Compound	Symmetry	Functional	Remark	Enthalpy of mixing ΔH_mix from the Fm-3m end members Fr2LuAgBr6 and Fr2LuAgI6 [meV/atom]
Fr2LuAgI3Br3	Fmm2	HSE06	doubtful: it includes the strain energy of another functional's geometry	5.349